We ran r2SCAN with independent particles and r2SCANh's gap, at 589 nm on ZnInGaSe4 [I-4] (gap: own, wavelength: 589, thickness: 500) and found that its refractive index at 589 nm (for photon energies below the direct gap) is 2.75 and its double refraction at 589 nm (if that is longer than the direct-gap wavelength) is 0.005.

When a LaCu3S3(10-11) slab [R-3] is calculated with r2SCAN, the surface energy per unit area is 0.48 J m⁻².

We ran r2SCAN+rVV10 on a Hg2Cd2ZnTe5(42-1) slab [C2] and found that its surface energy per unit area is 0.34 J m⁻².

We ran PBE0 on MgTe2O5 [Pbcn] and found that its formation energy is -1.48 eV atom⁻¹.

We ran r2SCAN on Sr4V4O11 [R-3m] (remark: the magnetic order is undecided) and found that its largest atomic magnetic moment is 1.58 Bohr magnetons and its volume magnetization μ_0M is 0.00 T.

When Li2HfO3 (lithium metahafnate) [C2/c] is calculated with HSE06, the computed min. direct gap is 6.10 eV.

We ran r2SCAN on AgZn3InS5 [P1] and found that its κ_L along a at 300 K (BTE, r2SCAN) is 4.31 W m-1 K-1, its r2SCAN lattice thermal conductivity κ_L in the b direction at 300 K from the phonon Boltzmann equation is 3.73 W m-1 K-1, its κ_L,c(300 K) from DFT (r2SCAN) + phonon BTE is 3.63 W m-1 K-1, its phonon MFP at 50% of cumulative κ_L at 300 K from the Boltzmann transport equation with r2SCAN is 188.5 nm, its isotope-pure κ_ph at T = 300 K, averaged over directions (BTE, r2SCAN) is 3.91 W m-1 K-1 and its relative weight of four-phonon processes in the scattering of heat-conducting phonons at 300 K (r2SCAN Boltzmann transport) is 20.7 %.

When ZrTi2Ge [Cmcm] is calculated with r2SCAN, the shear elastic modulus is 72 GPa and the Young's modulus E is 182 GPa.

When olivine-type magnesium thioaluminate is calculated with DD-r2SCANH, the E_g^dir − E_g (DD-r2SCANH) is 0.01 eV.

When Ti6Ni7Al16 [Fm-3m] is calculated with r2SCAN, Reuss's bound at 300 K, the r2SCAN Reuss-averaged bulk modulus at 300 K is 137.8 GPa.

We ran DD-RSH-CAM with spin-orbit coupling on spinel zinc gallium oxide and found that its computed E_gap is 5.84 eV.

We ran PBEsol on Li2Ti3O6 [Fddd] and found that its formation energy is -2.84 eV atom⁻¹.